First-principles data

[ωB97M-V//ωB97X-D3(BJ)] gaseous Ru(cyclo[CHCHCHCHN])(Si(OH)3): relative energy of the triplet state (singlet taken as zero) = 51.0 kJ mol⁻¹
[PBE0-D3(BJ)//ωB97X-D3(BJ)] gaseous RuO(CH3N(CH3)NH)F3 (remark: spin-contaminated): relative energy of the triplet state (singlet taken as zero) = 22.6 kJ mol⁻¹